TiNbN in P4/nmm, No. 129 by DFT-HSE06 → volume per atom 12.6 Å^3/atom
In₆P₃NSb₂ in P3m1, No. 156 by DFT-r2SCAN → volume per atom 26.9 Å^3/atom